| formula | system | functional | remark | result |
|---|---|---|---|---|
| isolated neutral B–Se atom pair | lowest electronic state found, head-on collision, by centre-of-mass energy | scalar-relativistic CCSD(T) | not checked against measurements | distance of closest approach r0 at E = 1000 eV 0.3527 angstrom; distance of closest approach r0 at E = 3000 eV 0.2111 angstrom |
| isolated neutral Fe–Cd atom pair | lowest electronic state found, head-on collision, by centre-of-mass energy | scalar-relativistic ωB97M-V | not checked against measurements | distance of closest approach r0 at E = 1000 eV 0.609 angstrom; distance of closest approach r0 at E = 3000 eV 0.4332 angstrom |
| an isolated pair of neutral Rb and Cs atoms | lowest electronic state found, head-on collision, by centre-of-mass energy | scalar-relativistic CCSD(T) | not checked against measurements | distance of closest approach r0 at E = 1 eV 2.818 angstrom; distance of closest approach r0 at E = 3 eV 2.462 angstrom; distance of closest approach r0 at E = 10 eV 2.059 angstrom; distance of closest approach r0 at E = 30 eV 1.691 angstrom; distance of closest approach r0 at E = 100 eV 1.300 angstrom; distance of closest approach r0 at E = 300 eV 0.977 angstrom |
| isolated neutral Al–Kr atom pair | lowest electronic state found, head-on collision, by centre-of-mass energy | scalar-relativistic Hartree-Fock | not checked against measurements | distance of closest approach r0 at E = 1000 eV 0.4974 angstrom; distance of closest approach r0 at E = 3000 eV 0.3241 angstrom |
| isolated neutral Rh–Cd atom pair | lowest electronic state found, head-on collision, by centre-of-mass energy | scalar-relativistic r²SCAN | not checked against measurements | distance of closest approach r0 at E = 1000 eV 0.702 angstrom; distance of closest approach r0 at E = 3000 eV 0.505 angstrom |
| an isolated pair of neutral Cu and Ba atoms | lowest electronic state found, head-on collision, by centre-of-mass energy | scalar-relativistic LDA | not checked against measurements | distance of closest approach r0 at E = 1 eV 1.912 angstrom; distance of closest approach r0 at E = 3 eV 1.794 angstrom; distance of closest approach r0 at E = 10 eV 1.587 angstrom; distance of closest approach r0 at E = 30 eV 1.358 angstrom; distance of closest approach r0 at E = 100 eV 1.093 angstrom; distance of closest approach r0 at E = 300 eV 0.871 angstrom |
| isolated neutral V–Hf atom pair | lowest electronic state found, head-on collision, by centre-of-mass energy | scalar-relativistic CCSD(T) | not checked against measurements | distance of closest approach r0 at E = 300 eV 0.832 angstrom; distance of closest approach r0 at E = 1000 eV 0.618 angstrom; distance of closest approach r0 at E = 3000 eV 0.445 angstrom |
| an isolated pair of neutral H and Zr atoms | lowest electronic state found, head-on collision, by centre-of-mass energy | scalar-relativistic r²SCAN | not checked against measurements | distance of closest approach r0 at E = 300 eV 0.3302 angstrom; distance of closest approach r0 at E = 1000 eV 0.181 angstrom; distance of closest approach r0 at E = 3000 eV 0.0960 angstrom |
| isolated neutral Cl–Br atom pair | lowest electronic state found, head-on collision, by centre-of-mass energy | scalar-relativistic ωB97M-V | not checked against measurements | distance of closest approach r0 at E = 1 eV 1.711 angstrom; distance of closest approach r0 at E = 3 eV 1.638 angstrom; distance of closest approach r0 at E = 10 eV 1.486 angstrom; distance of closest approach r0 at E = 30 eV 1.288 angstrom; distance of closest approach r0 at E = 100 eV 1.028 angstrom; distance of closest approach r0 at E = 300 eV 0.763 angstrom |
| isolated neutral Ni–Ag atom pair | lowest electronic state found, head-on collision, by centre-of-mass energy | scalar-relativistic PBE0 | not checked against measurements | distance of closest approach r0 at E = 1000 eV 0.610 angstrom; distance of closest approach r0 at E = 3000 eV 0.4387 angstrom |
| an isolated pair of neutral Co and Cd atoms | lowest electronic state found, head-on collision, by centre-of-mass energy | scalar-relativistic ωB97M-V | not checked against measurements | distance of closest approach r0 at E = 1000 eV 0.610 angstrom; distance of closest approach r0 at E = 3000 eV 0.4377 angstrom |
| isolated neutral Nb–Tl atom pair | lowest electronic state found, head-on collision, by centre-of-mass energy | scalar-relativistic LDA | not checked against measurements | distance of closest approach r0 at E = 300 eV 0.983 angstrom; distance of closest approach r0 at E = 1000 eV 0.738 angstrom; distance of closest approach r0 at E = 3000 eV 0.538 angstrom |